Simulation summary

r2SCAN run on cubic Ni3PdCu2Sn2 [Pn-3m] (remark: doubtful: the cell and its end members may not have kept one structure) finished: mixing enthalpy with respect to Fm-3m Ni2CuSn and Fm-3m Pd2CuSn = 36.94 meV atom⁻¹
rMS-RPBEl run on trigonal Sc6Ag5AuAl6 [P3] finished: density of electronic states g(E) within roughly 0.4 eV on either side of the Fermi level = 0.426 states/eV per atom